{"formula": "bare buckled-dimer Ge(100), p(2×2) cell, following oxygen adsorption to 1.6 × 10¹⁴ cm⁻²", "case": "periodic surface cell, 1.28 nm² in area", "xc": "r2SCAN+rVV10", "remark": "a rebuilt layer, which a real surface needn't reach; from a provisional projection", "avg. O-Ge ICOHP (added O bonded to 3 Ge, ≥1 of them over 0.6 Å above it) [eV]": -5.05, "average ICOBI(O–Ge) (added O bound to 3 Ge, one or more of which sit over 0.6 Å above it)": 0.57}